First-principles data

At the PET-OMat-S (machine-learned potential) level, Pd₅PtYb₂ [I4/mmm] shows a formation enthalpy of -0.95 eV per atom.
According to r²SCAN+rVV10, Ca₂SrZn₃ [P4/mmm] has a formation enthalpy of -0.19 eV per atom.
According to LAK, MgYCo2Cu2 [Imm2] (remark: doubtful: it includes the strain energy of another functional's geometry) has a formation enthalpy of -0.05 eV per atom.
At the DFT-HSE06 level, C₃Hf₂Zr [I4/mmm] (remark: doubtful: it includes the strain energy of another functional's geometry) shows a formation enthalpy of -1.04 eV per atom.
At the DFT-r2SCAN level, BiInO₄ [Cmmm] shows a formation enthalpy of -1.30 eV per atom.
According to DFT (LDA), LiSbSe₂ [I4₁/amd] (remark: doubtful: it includes the strain energy of another functional's geometry) has a formation enthalpy of -0.65 eV per atom.
At the DFT-PBEsol level, AuInRh₂ [P4/mmm] shows a formation enthalpy of -0.14 eV per atom.
At the DFT-r2SCAN level, BaCu₂HfSe₄ [I222] shows a formation enthalpy of -1.17 eV per atom.
At the DFT-r2SCAN level, β′-Mg₉Si₅ shows a formation enthalpy of -0.13 eV per atom.
According to DFT-r2SCAN, Co₅Cu₂Ru [Immm] has a formation enthalpy of 0.14 eV per atom.
According to MACE-MPA-0 (machine-learned potential), Ag₄Cu₂O₈Zn [I4/mmm] has a formation enthalpy of -0.50 eV per atom.
At the DFT-r2SCAN level, Ca2ZrSnP4 [P2/m] shows a formation enthalpy of -0.98 eV per atom.
According to DFT-r2SCAN, C₈HfMo₂TaZr₄ [C2/m] has a formation enthalpy of -0.79 eV per atom.
According to DFT (LDA), Cl₃IMoO [P1] has a formation enthalpy of -1.51 eV per atom.
At the DFT-r2SCAN level, FeZr₃ [Cmcm] shows a formation enthalpy of 0.01 eV per atom.
According to SevenNet-l3i5 (machine-learned potential), B₂La₄N₅ [C2/m] has a formation enthalpy of -1.39 eV per atom.
At the DFT-r2SCAN level, HgGa4Sb4Te [R3m] shows a formation enthalpy of -0.22 eV per atom.
At the vdW-DF-cx level, Nb₃ReSe₈ [Cm] (remark: doubtful: it includes the strain energy of another functional's geometry) shows a formation enthalpy of -0.76 eV per atom.
At the DFT-r2SCAN level, Al₂AsInP₂ [I4̄m2] shows a formation enthalpy of -0.58 eV per atom.
According to DFT-r2SCAN, Ba₂Cd₂Cu₂S₅ [C2/m] has a formation enthalpy of -1.27 eV per atom.
According to DFT-PBEsol, Ag₃Ni₃Sn₂ [R3̄m] has a formation enthalpy of -0.03 eV per atom.
At the MACE-MPA-0 (machine-learned potential) level, Ni₂PSiY [I4mm] shows a formation enthalpy of -0.95 eV per atom.
At the BEEF-vdW level, ordered Hf₀.₆Ti₀.₄S₂ [C2/m] (remark: doubtful: it includes the strain energy of another functional's geometry) shows a formation enthalpy of -1.51 eV per atom.
At the DFT-PBEsol level, RbK3Ga4H4 [Pm] shows a formation enthalpy of -0.19 eV per atom.
At the DFT-PBEsol level, Ge₃Pt₂W [Pmc2₁] shows a formation enthalpy of -0.32 eV per atom.
According to DFT-PBEsol, Hf₂Ir₃Y₂ [R3̄m] has a formation enthalpy of -0.83 eV per atom.
According to PET-OMAD-S+D3(BJ) (machine-learned potential), HHfN [F4̄3m] has a formation enthalpy of -1.35 eV per atom.
According to DFT-PBEsol, CaCdMg₂SeTe₃ [Immm] has a formation enthalpy of -0.93 eV per atom.
At the MACE-MPA-0+D3(BJ) (machine-learned potential) level, YTeBr [Pmmn] shows a formation enthalpy of -1.76 eV per atom.
At the MACE-MPA-0 (machine-learned potential) level, Al₄As₂GaInP₄ [Cm] shows a formation enthalpy of -0.48 eV per atom.
According to DFT-r2SCAN, Fe4Ni [R-3m] has a formation enthalpy of 0.05 eV per atom.
At the RPA@r²SCAN level, BC2V6 [R-3] shows a formation enthalpy of -0.39 eV per atom.